Ga2Hf5N3 (R-3m) | r2SCAN | average Ga Bader charge: -1.10 e | average Hf Bader charge: 1.64 e | average N Bader charge: -1.99 e
Li2CaMg10 (Fmmm) | r2SCAN | average Li Bader charge: 0.83 e | average Ca Bader charge: 1.33 e